First-principles data

When the reaction O-H* + HfCp(NMe2)3 → O-Hf(C5H5)(NMe2)2* + HNMe2 (HfCp(NMe2)3 = (cyclopentadienyl)tris(dimethylamido)hafnium) at a full inhibitor layer of acetic acid (bound by AcOH + OH* → C2H3O2* + H2O; 6.7 per nm²), less one molecule per cell, on amorphous HfO₂ with 6.7 OH/nm² (cell footprint 1.19 nm², gas pressure set to 10 Pa) is calculated with transition-state theory on optB88-vdW//r2SCAN+rVV10 (remark: not checked against measurements; a surface atom is drawn up, over an unknown barrier; from a constrained structure, not a true saddle; one patch of a glass that a learned potential made; the inhibitors move aside, over an unknown barrier; the top may be a constrained point on the way into the layer; with estimated vibrations), the Arrhenius activation energy of the reaction from the adsorbed state (250 °C) is 1.99 eV, the log10 of the rate constant of the reaction from the adsorbed state in s⁻¹ (250 °C) is -11.0 and the log10 of the reaction probability per collision (250 °C) is -21.5.
We ran transition-state theory on r2SCAN+rVV10 on the reaction Ta(NtBu)(NMe2)3 → C10H26N4Ta* + H* (by C-H scission; Ta(NtBu)(NMe2)3 = (tert-butylimido)tris(dimethylamido)tantalum) at a full inhibitor layer of butanethiol (bound by BuSH → C4H9S* + ½ H2; 6.1 per nm²), less one molecule per cell, on bare Cu(111) (1.48 nm² cell, gas at 10 Pa) (remark: not checked against measurements; a surface atom is drawn up, over an unknown barrier; an unconfirmed saddle; its electronic state is in doubt; with estimated vibrations) and found that its Arrhenius activation energy of the reaction from the adsorbed state (250 °C) is 2.90 eV, its log10 of the prefactor of the reaction from the adsorbed state in s⁻¹ (250 °C) is 11.1, its log10 of the rate constant of the reaction from the adsorbed state in s⁻¹ (250 °C) is -16.8 and its log10 of the reaction probability per collision (250 °C) is -31.3.